Computed values

- LaPtGeO (P4/nmm): r2SCAN energy width ΔE of the hyperbolic window 1.22 eV, mean interband ε″ (800–2500 nm) 6.8
- Li2MgSiS4 (Pmn2_1): r2SCAN n-type DOS effective mass 0.83 m0, electron effective density of states (Nc) at 300 K 1.9e+19 cm^-3, energy offset of the second conduction band from the first 0.26 eV, hole effective mass 1.8 m0, hole DOS mass m_dh 3.7 m0, effective DOS N_v (T = 300 K) 1.8e+20 cm^-3
- Ti3Mn (P4/mmm): r2SCAN average Bader volume of Ti 14.3 Å^3, average Bader volume of Mn 18.3 Å^3
- EuNiGeH2 (P6_3/mmc): r2SCAN volume per atom 13 Å³/atom
- CuAl (P2_13): r2SCAN avg. Bader charge (Cu) -1.42 e, avg. Bader charge (Al) 1.42 e
- TcCl2F2 (Immm): r²SCAN+rVV10 average Bader volume of Tc 11.3 Å^3, average Bader volume of Cl 23.1 Å^3, average Bader volume of F 14.5 Å^3
- tricopper silicide (Cu3Si) (Cmmm): r2SCAN g(E_F) 0.27 per eV per atom
- ScAg8Zn2 (C2/m): r2SCAN interband contribution to ε_2 at 0.5 eV 78, interband contribution to ε_2 at 0.75 eV 58, interband contribution to ε_2 at 1 eV 54, interband contribution to ε_2 at 1.25 eV 45, interband contribution to ε_2 at 1.5 eV 36, interband contribution to ε_2 at 2 eV 19
- PtSi2 (Cmce): r2SCAN real part of the dielectric function at 633 nm 6.5, optical dielectric constant (imaginary part, 633 nm) 14
- La2NiIrO6 (P-1): r²SCAN+U electron mass 2° off the [1−11] direction 4.8 m0, electron mass 19° off the [11−1] direction 7.8 m0, electron mass 22° off the [1−1−1] direction 36 m0
- La2RhTl8 (P4/mmm): r2SCAN abs. cross section per particle volume (small sphere in water, 400–700 nm) 19 μm²/μm³, abs. cross section per particle volume (small sphere in water, 700–1350 nm) 3.4 μm²/μm³
- Ti2MoNi9 (P4/mmm): r2SCAN unscreened Drude plasma energy 2.40 eV, minimum unscreened plasma energy over polarizations 1.45 eV, lowest plasmon excitation energy 13.22 eV, solar absorptance of an opaque sample 36 %, fraction of daylight transmitted by a 10-nm-thick film 8 %, energy width ΔE of the hyperbolic window 0.00 eV
- Mn4Pd5Cu (Pmmm): r2SCAN Mn–Pd nearest-neighbor distance 2.66 Å, Pd–Cu nearest-neighbor distance 2.67 Å
- Al2SiTe6 (C2/c): HSE06 calculated band gap 1.9 eV
- NpNb2O8 (C2/m): r2SCAN n-type DOS effective mass 27 m0, electron effective density of states (Nc) at 300 K 3.6e+21 cm^-3, ΔE to next CB (same spin) 0.21 eV, hole effective mass 44 m0, hole DOS mass m_dh 24 m0, effective DOS N_v (T = 300 K) 3e+21 cm^-3
- BaSrPt (P3m1): r²SCAN+rVV10 Ba 5d partial density of states at the Fermi level per eV per Ba atom 0.41, Sr 4d partial density of states at the Fermi level per eV per Sr atom 0.31, Pt 5d partial density of states at the Fermi level per eV per Pt atom 0.041
- BaAuIn3 (I4mm): r2SCAN G-modulus 24.5 GPa, Young's modulus (Y) 63.5 GPa, Poisson's ratio σ 0.30, mass density 8.09 g/cm3, hydrostatic bulk modulus 51.8 GPa, universal anisotropy index A^U 0.45
- ordered Cs1.5K0.5AuAs (Pm): r²SCAN+rVV10 average Bader volume of Cs 37.0 Å^3, average Bader volume of K 23.9 Å^3, average Bader volume of Au 31.7 Å^3, average Bader volume of As 37.1 Å^3
- Cu2UO2(AsO4)2 (C2/m): r²SCAN+U magnetization M 0.0 μB/atom
- Ti3Ru4Al (R-3m): r2SCAN Ti 3d orbital occupancy per atom 2.7, centroid of the occupied Ti 3d PDOS (E_F = 0) -2.27 eV, Ru 4d orbital occupancy per atom 7.4, centroid of the occupied Ru 4d PDOS (E_F = 0) -2.40 eV, Al 3p orbital occupancy per atom 2.2, centroid of the occupied Al 3p PDOS (E_F = 0) -3.29 eV
- Na2PbAt4 (Cmmm): HSE06 calculated lowest direct bandgap 3.10 eV, calculated electronic band gap E_g with SOC included 2.01 eV, calculated smallest direct gap including spin–orbit coupling (SOC) 2.05 eV
- Ca3Y3AgTe8 (R-3m): r²SCAN+rVV10 Ag 4d orbital occupancy per atom 9.9, occupied Ag 4d band center relative to the valence band maximum -3.53 eV, Y 4d orbital occupancy per atom 1.9, Te 5s orbital occupancy per atom 1.8, occupied Te 5s band center relative to the valence band maximum -11.27 eV, Te 5p orbital occupancy per atom 4.9
- Cs3CeHo2Te6 (C2/m): r²SCAN+rVV10 net magnetic moment excluding Ho 4f moments 0.00 μB per formula unit
- BaCuP (P-6m2): r2SCAN Cu–P nearest-neighbor distance 2.41 Å, Ba–Cu nearest-neighbor distance 3.33 Å
- ordered Sn0.5Ge0.5Sb (R-3m): r²SCAN+rVV10 avg. Bader charge (Sn) 0.32 e, avg. Bader charge (Ge) 0.02 e, avg. Bader charge (Sb) -0.17 e
- Sc6FeTe2 (P-62m): r2SCAN magnetization M 0.2 μB/atom
- K2CaAs2O7 (P2_1/c): r²SCAN shifted to the HSE06 gap n(0) 1.64, ion-clamped dielectric constant 2.68, index of refraction at 589 nm 1.66, birefringence in the long-wavelength limit 0.032, birefringence at 589 nm 0.032, Abbe coefficient 55
- C12H12N2O8U (P-1): r²SCAN+rVV10 principal EFG component V_zz at the N site -8.52 ×10²¹ V/m², EFG asymmetry parameter η at the N site 0.28, N quadrupolar coupling constant C_Q (absolute value) 4.21 MHz, frequency of the uppermost N NQR line 3.45 MHz, principal EFG component V_zz at the U site 97.0 ×10²¹ V/m², EFG asymmetry parameter η at the U site 0.08
- Y7BCl12 (R-3): r²SCAN+rVV10 local magnetic moment on B -0.09 μB
- Mg2In9Bi (P4/mmm): r2SCAN avg. Bader charge (Mg) 1.42 e, avg. Bader charge (In) -0.29 e, avg. Bader charge (Bi) -0.21 e
- CsFeAsF6 (C2): r²SCAN+U saturation magnetisation μ_0M_s 0.27 T
- La8GeSb5 (I-4): r²SCAN+rVV10 avg. Bader charge (La) 1.33 e, avg. Bader charge (Ge) -1.92 e, avg. Bader charge (Sb) -1.74 e